Calculated properties

Pd2SnSi (P21/m)
functional: DFT (r2SCAN)
Pd–Si nearest-neighbor distance: 2.42 angstrom
Pd–Sn nearest-neighbor distance: 2.70 angstrom

C19H13Br2N3O2 (C2/c)
functional: r2SCAN+rVV10
m_e* at 2° from c: 3.7 m0

In2GaCrO6 (R3)
functional: r2SCAN+U
average QTAIM charge of In: 1.96 e
average QTAIM charge of Ga: 2.00 e
average QTAIM charge of Cr: 1.88 e
average QTAIM charge of O: -1.30 e

MgZnTi2O6 (C2/c)
functional: r2SCAN shifted to the HSE06 gap
threshold energy for direct absorption of 1 per micrometer: 5.22 eV
calculated excess of the optical onset over the energy gap: 0.15 eV
threshold energy for direct absorption of 10 per micrometer: 5.56 eV
α_dir(589 nm): 0.00 per μm
ideal solar cell efficiency η (thickness L = 0.5 μm, direct absorption): 0.0 %